Calculated properties

With HISS, we obtain for MgHf2O5 (space group Cmcm, no. 63) a calculated minimum direct energy gap of 7.304 eV.

With evGW0@r2SCAN, we obtain for weberite-type La3TaO7 (space group Cmcm) (+1% uniaxial strain along [100]) a calculated minimum direct energy gap of 5.729 eV. In the lab, unstrained La3TaO7 (orthorhombic weberite, Cmcm) shows a band gap of 4.6 eV.

Calculations on CsTlCu2Br3Cl (space group P1) (+1.2% biaxial strain in the (001) plane) with TASK yield a calculated minimum direct energy gap of 3.626 eV.

With PBEsol0, we obtain for LiSO3F (space group C2/m) a calculated minimum direct energy gap of 8.864 eV.

With evGW0@r2SCAN, we obtain for TaRuAs (space group F-43m, no. 216) (+1.5% biaxial strain parallel to (111)) a calculated minimum direct energy gap of 1.214 eV.

With GLLB-SC, we obtain for Ba2TlTaO6 (space group Fm-3m, no. 225) (+0.8% strain applied along the [001] axis) a calculated minimum direct energy gap of 4.478 eV.

Calculations on BaMg2P2 (space group P-3m1, no. 164) with DD-PBE0 yield a calculated minimum direct energy gap of 2.424 eV.

With WC, we obtain for CdGaAsS (space group R3m, no. 160) a calculated minimum direct energy gap of 0.398 eV.